First-principles data

Compound; Space group; Method; Vibrational frequency with the highest IR intensity [cm-1]; IIR of the strongest band [km/mol]; Total IR intensity [km/mol]; Maximum polar LO phonon wavenumber [cm-1]
SrMgFe(PO4)2; P-1; r2SCAN+U and HSE06; 1062; 907; 8131; 1170
KLaP2S6; P2_1/c; r²SCAN; 627; 417; 2815; 644
Ba2ZnAsN; P2_1/m; r2SCAN+rVV10 and r2SCAN; 543; 1328; 3874; 604
spinel CdCr2Se4; Fd-3m; r2SCAN and HSE06; 256; 918; 1119; 287
La2CoMnO6; R-3; PBEsol+U; 403; 2214; 9450; 646
Na2HPO4·H2O; P-1; r²SCAN; 3052; 2281; 8320; 3518
Li2AlO(BO3); P2_1/c; r²SCAN; 1375; 932; 5046; 1473
Ca3CoScO6; R-3c; r2SCAN+U; 372; 2129; 7711; 674
Ir2S3; Pbcn; r²SCAN; 385; 165; 559; 442
cubic Hf3N4; -; r²SCAN; 319; 9285; 13162; 636
BaYCuSe3; Cmcm; r2SCAN+rVV10 and r2SCAN; 150; 473; 1340; 244
CuGaTeS; Cc; r²SCAN; 320; 285; 877; 346